Calculations on O4 S1 Te1 [Ima2] with MACE-MPA-0 (machine-learned potential) yield a volume of 16 Å³/atom.
Calculations on Mg2 Rh2 Zn1 [P4/mbm] with r²SCAN+D3(BJ)-ATM yield a volume of 16 Å³/atom.